Simulation summary

Ag₄CuGaAs [No. 123], constrained to the Pd₄CuGaAs lattice by r2SCAN+SOC -> D(E) averaged from about 0.2 eV below to about 0.2 eV above EF 0.286 states/eV per atom
Cd3Mg2SeTe4 [I-4m2], at 1 GPa by DFT (r2SCAN) -> V/N 32.2 Å³/atom
Zr₃S₄Te₂ [No. 156], -3% (0001) biaxial strain, out-of-plane dimension fixed by rVV10 (remark: without LO-TO splitting) -> highest optical phonon frequency at Γ 334 1/cm
α-rubidium azide [No. 140] by DFT (r2SCAN) -> ρ 2.840 g cm⁻³, mean nearest-neighbour distance 1.657 Å, a-axis lattice constant 6.313 Å, lattice constant c 7.480 Å, average Rb-site bond length (8 nearest neighbors) 3.097 Å [measured: density = 2.79 g/cm³, a = 6.36 Å (tetragonal)]
NaSr₂AgCl₆ [No. 146] by hybrid DFT (HSE06) -> computed smallest direct gap 5.071 eV
scandium monogermanide (ScGe) [No. 63] by WC -> D(E) averaged from about 0.2 eV below to about 0.2 eV above EF 0.518 states/eV per atom, mean carrier speed at the Fermi energy 4.378 10⁵ m/s
HfAu₃S₄ [No. 215] by hybrid DFT (HSE06) (remark: without LO-TO splitting) -> highest optical phonon frequency at Γ 357 1/cm
Ag₂HgGeTe₄ [No. 121] by DFT (r2SCAN) -> lowest Γ-point phonon frequency excluding acoustic modes (imaginary reported as negative) 21.06 1/cm, directionally averaged lattice thermal conductivity κL at 300 K 0.837 W/m·K, in-plane (⊥ c) lattice thermal conductivity at 300 K 0.862 W/m·K, directionally averaged lattice thermal conductivity at 300 K without isotope scattering 0.845 W/m·K
Ga₄AlSb₅ [No. 44] by SCAN (remark: doubtful: the gap is so narrow that the bands may be inverted) -> me* 0.02 m0
NiCu [No. 221] by DFT (LDA) -> net spin moment 0.09 μB/atom
B2CSe [I-42d], on the lattice of B2CS by PET-OMat-S (machine-learned potential) (remark: without LO-TO splitting) -> highest optical phonon frequency at Γ 1090 1/cm
manganese(II) orthovanadate (Mn₃V₂O₈) [No. 2], constrained to the Zn₃V₂O₈ lattice by hybrid DFT (HSE06) (remark: without LO-TO splitting) -> highest optical phonon frequency at Γ 914 1/cm
Ba₃MgO [No. 221] by SOGGA -> computed band-gap energy 0.00 eV
NbMo₅ [No. 10] by HSE12s -> D(E) averaged from about 0.4 eV below to about 0.4 eV above EF 0.425 states/eV per atom
bromine(III) fluoride (BrF₃) [No. 36] by PBEsol+D3 (remark: without LO-TO splitting) -> highest optical phonon frequency at Γ 597 1/cm
VFeSb [No. 194], +3% [11̄00] uniaxial strain by optB86b-vdW (remark: doubtful) -> maximum local spin moment 0.000 μ_B